Simulation summary

We ran DFT (r2SCAN) on Ti3Zn2Ga (Cmmm, No. 65) and found that its shear modulus is 65 GPa and its Young's modulus is 165 GPa.
We ran DFT (r2SCAN) on FeCo5Al4 (R-3m, No. 166) and found that its shear modulus is 94 GPa and its Young's modulus is 241 GPa.
We ran r2SCAN+rVV10 on CoHf6N4 (Cmcm) and found that its shear modulus is 144 GPa and its Young's modulus is 357 GPa.
We ran r2SCAN+rVV10 on Hf6PtC4 (C2/m, No. 12) and found that its shear modulus is 113 GPa and its Young's modulus is 283 GPa.
We ran DFT (r2SCAN) on ordered BeTe0.75Se0.25 (P-4m2, No. 115) and found that its shear modulus is 45 GPa and its Young's modulus is 110 GPa.
When Gd2Mo4O15 (P21/c, No. 14) is calculated with r2SCAN+U, the shear modulus is 25 GPa and the Young's modulus is 64 GPa.
We ran r2SCAN+rVV10 on Hg3HfTe2Cl6 (P21/c, No. 14) and found that its shear modulus is 9 GPa and its Young's modulus is 23 GPa.
When Ho4SeS2 (R-3m) is calculated with DFT (r2SCAN), the shear modulus is 45 GPa and the Young's modulus is 113 GPa.
When MgAl2Ge2O8 (P-1, No. 2) is calculated with r2SCAN+rVV10, the shear modulus is 39 GPa and the Young's modulus is 104 GPa.
We ran r2SCAN+rVV10 on Sr2Pd (Pnma, No. 62) and found that its shear modulus is 10 GPa and its Young's modulus is 28 GPa.
When ScZrRu2 (Fm-3m, No. 225) is calculated with DFT (r2SCAN), the shear modulus is 83 GPa and the Young's modulus is 215 GPa.
When ordered Mg0.25Cd0.25Zn0.5Te (I-4, No. 82) is calculated with r2SCAN+rVV10, the shear modulus is 18 GPa and the Young's modulus is 48 GPa.
When Ag2CdSnSe3S (Cm, No. 8) is calculated with DFT (r2SCAN), the shear modulus is 13 GPa and the Young's modulus is 37 GPa.
When KSr8 (I4/mmm, No. 139) is calculated with DFT (r2SCAN), the shear modulus is 5 GPa and the Young's modulus is 13 GPa.
We ran r2SCAN+U on Mg3VO4 (I4/mmm, No. 139) and found that its shear modulus is 128 GPa and its Young's modulus is 307 GPa.
When Zr4Al2S (C2/m, No. 12) is calculated with DFT (r2SCAN), the shear modulus is 56 GPa and the Young's modulus is 146 GPa.
We ran DFT (r2SCAN) on ε-silver vanadium oxide and found that its shear modulus is 34 GPa and its Young's modulus is 91 GPa.
When HfTiGe4 (Amm2) is calculated with DFT (r2SCAN), the shear modulus is 77 GPa and the Young's modulus is 190 GPa.
We ran r2SCAN+rVV10 on PdIn3Sn4 (I4/mmm) and found that its shear modulus is 8 GPa and its Young's modulus is 24 GPa.
When Ba3OTe2 (P4/nmm, No. 129) is calculated with DFT (r2SCAN), the shear modulus is 10 GPa and the Young's modulus is 27 GPa.
We ran DFT (r2SCAN) on SrCeO3 (R3c) and found that its shear modulus is 49 GPa and its Young's modulus is 129 GPa.
When Ca3LaGe2 (Pmc21) is calculated with DFT-PBEsol, the shear modulus is 21 GPa and the Young's modulus is 53 GPa.
We ran DFT (r2SCAN) on Sc6IrZnO (F-43m, No. 216) and found that its shear modulus is 33 GPa and its Young's modulus is 90 GPa.
When Hf6NiGa2 (P-62m, No. 189) is calculated with DFT (r2SCAN), the shear modulus is 74 GPa and the Young's modulus is 186 GPa.
When NiMnO2(OH) (Cmc21, No. 36) is calculated with DFT (r2SCAN), the shear modulus is 69 GPa and the Young's modulus is 180 GPa.
We ran DFT (r2SCAN) on palladium metaarsenate (P-31m, No. 162) and found that its shear modulus is 86 GPa and its Young's modulus is 220 GPa.
When LuSc(BO3)2 (R-3, No. 148) is calculated with DFT (r2SCAN), the shear modulus is 77 GPa and the Young's modulus is 201 GPa.
When RbCaBrCl2 (P4mm, No. 99) is calculated with r2SCAN+rVV10, the shear modulus is 13 GPa and the Young's modulus is 33 GPa.
We ran DFT (r2SCAN) on Y2Pt (Pnma, No. 62) and found that its shear modulus is 24 GPa and its Young's modulus is 66 GPa.
When Y2SnTe4 (C2/m, No. 12) is calculated with r2SCAN+rVV10, the shear modulus is 18 GPa and the Young's modulus is 47 GPa.
We ran r2SCAN+rVV10 on CaY4Hg2Te2 (Cmce, No. 64) and found that its shear modulus is 37 GPa and its Young's modulus is 91 GPa.
When titanium aluminum carbide 312 MAX phase is calculated with r2SCAN+rVV10, the shear modulus is 141 GPa and the Young's modulus is 332 GPa. In the lab, it shows a shear modulus of 124 GPa and a Young's modulus of 297 GPa.